Calculated properties

At the RPBE level, InI in Cmcm (remark: it relaxed far from the starting structure) shows a calculated direct band gap of 2.33 eV.
According to HSE06 hybrid DFT, tetragonal BaO2 in I4/mmm has a calculated direct band gap of 3.72 eV.
At the rVV10 level, Ag2CrO4 in Pnma shows a calculated direct band gap of 1.28 eV.
According to revPBE, NaCeP2Se6 in P21/c has a calculated direct band gap of 0.32 eV.